DFT results

| Crystal | Symmetry | System | Functional | Result |
|---|---|---|---|---|
| Ga5NP3As | R3m | (11-20)-oriented surface, d_slab = 7.5 Å | HISS | calculated band gap 2.3 eV |
| LiVF4 | Cmmm | (010)-oriented surface, d_slab = 10.0 Å | r2SCAN | largest on-site spin moment 1.874 Bohr magnetons |